Within r2SCAN+rVV10, AuK2AsS4 (No. 11) is found to have a density of 3.79 g/cm³, an energy above competing phases of -8 meV/atom and a cohesive energy of 3.38 eV/atom.